DFT results

With PBEsol, we obtain for TlHgInBr6 (P312) a formation energy of -0.8 eV per atom. Calculations on a (100) film of BeTl2SiTe4 (about 8 Å thick (on the ordered crystal's own axes)) with r2SCAN yield an electron affinity of 4.7 eV.